First-principles data

Q: What does PBE+D3(BJ) give for a nanosheet of orthorhombic SnO (tin monoxide) in Pmn21 (1L)?
A: The EA is 2.83 eV.
In the lab, SnO (P4/nmm) shows an electron affinity of 3.8 eV (printed film about 4 nm thick, UPS).

Q: What does r²SCAN give for the (010) surface plane of monoclinic BaSe2 (barium diselenide) in C2/c (9.6 Å thick layer)?
A: The EA is 3.27 eV.

Task: estimate the PBEsol result for body-centered tetragonal zinc oxide(100) (5.5 Å thick layer).
Answer: EA 4.07 eV
Measurements on ZnO (wurtzite, P63mc) find an electron affinity of 4.35 eV.

Task: estimate the PBE result for the (11-20) surface of AuCrO2 in R-3m (6.1 Å film).
Answer: EA 4.01 eV

Task: estimate the r2SCAN+D3(BJ) result for a nanosheet of berndtite (tin disulfide) in P-3m1 (2L).
Answer: EA 5.21 eV
Experiment gives SnS2 (P-3m1) an electron affinity of 4.24 eV.

Task: estimate the PBE+D3(BJ) result for trigonal GeSiCSn(11-20) in P3m1 (7.4 Å thick layer).
Answer: EA 4.19 eV

Q: What does HSE06 give for a nanosheet of TiSn2S3Se3 (remark: doubtful: the step to a band edge, which was taken from another method's bands, may not hold here)?
A: The EA is 5.57 eV.

Task: estimate the LDA result for monoclinic Nb2Se3(010) in P21/m (5.2 Å thick layer).
Answer: EA 4.73 eV

Task: estimate the HSE06@PBE result for a sheet of SnGe2S3Se3 in P31m (3 layers) (remark: doubtful: the smearing may have much effect on the result).
Answer: EA 5.21 eV

Q: What does PBE give for monoclinic TaNbO5(010) in P21/m (3.8 Å thick layer)?
A: The EA is 3.91 eV.

Q: What does PBE give for a thin film exposing the (001) face of ScN (scandium nitride) (thickness t ≈ 11 Å)?
A: The EA is 3.51 eV.

Q: What does PBE0@PBE give for monoclinic In2GaPAs2(010) in Cm (8.3 Å thick layer)?
A: The EA is 3.31 eV.

Task: estimate the PBE+D3(BJ) result for a nanosheet of monoclinic Ga4Te2SeS in Pm (1L) (remark: doubtful).
Answer: EA 4.10 eV

Task: estimate the HSE06@PBE result for a nanosheet of tetragonal LiO4I in I41/a (2L).
Answer: EA 5.65 eV

Q: What does PBEsol give for a thin film exposing the (10-10) face of Sr2MgH6 (around 9 Å in thickness, indices relative to the ordered structure's axes)?
A: The EA is 1.24 eV.

Task: estimate the PBE0@PBE result for zinc blende aluminum arsenide(110) (8.1 Å thick layer).
Answer: EA 3.69 eV
As measured, AlAs (F-43m) has an electron affinity of 3.5 eV (300 K).

Q: What does HSE06@PBE give for a sheet of ZrSn2S6 in C2/m (1 layer)?
A: The EA is 5.31 eV.

Task: estimate the PBE result for a nanosheet of orthorhombic BN (boron nitride) in Fmm2 (2L).
Answer: EA 1.62 eV
When BN (cubic, F-43m) is measured, the electron affinity is -0.3 eV.

Q: What does PBE+D3(BJ) give for a sheet of BiSbTe3 in C2/m (2 layers)?
A: The EA is 4.33 eV.

Task: estimate the rev-vdW-DF2 result for the neutral W vacancy in a sheet of WSSe (periodic cell with 36 atoms) (remark: doubtful).
Answer: EA 4.82 eV

Q: What does PBEsol give for rhombohedral Ag2TaNbO6(11-20) in R-3 (5.5 Å thick layer)?
A: The EA is 3.44 eV.

Q: What does PBE give for germanium-III(001) (hydrogen-terminated film, 7.1 Å thick)?
A: The EA is 3.75 eV.

Q: What does PBE0@PBE give for a nanosheet of monoclinic In3Se2S in Cm (2L) (remark: doubtful)?
A: The EA is 4.18 eV.

Task: estimate the PBE result for the (10-10) surface of 2H-AuAlO2 in P63/mmc (12.7 Å film).
Answer: EA 4.63 eV

Q: What does r²SCAN give for the (001) surface plane of cubic Si (silicon) in Ia-3 (hydrogen-terminated film, 13.3 Å thick)?
A: The EA is 4.10 eV.

Q: What does r²SCAN give for t-hafnium oxide(100) (5.3 Å thick layer)?
A: The EA is 1.84 eV.
Experimentally, HfO2 (phase not stated) has an electron affinity of 2.7 eV.

Task: estimate the PBE result for a (100) film of TiO2 (about 14 Å thick, with S for the outermost O).
Answer: EA 6.14 eV

Q: What does LDA give for the (001) surface of monoclinic ZrO2 in P21/c (10.3 Å film)?
A: The EA is 3.86 eV.
Experimentally, ZrO2 (phase not stated) has an electron affinity of 2.4 eV.

Q: What does HSE06@PBE give for orthorhombic InGaAlSb3(100) in Imm2 (11.1 Å thick layer)?
A: The EA is 3.81 eV.

Q: What does WC give for orthorhombic BaAg2SnS4(010) in I222 (7.1 Å thick layer)?
A: The EA is 4.11 eV.

Task: estimate the LDA result for 9R-zinc sulfide(11-20) (3.7 Å thick layer).
Answer: EA 3.37 eV
Experiment gives ZnS (phase not stated) an electron affinity of 3.9 eV (300 K).

Task: estimate the PBEsol+D3(BJ)+SOC result for a nanosheet of 1T-SnSSe (4L) (remark: doubtful).
Answer: EA 5.92 eV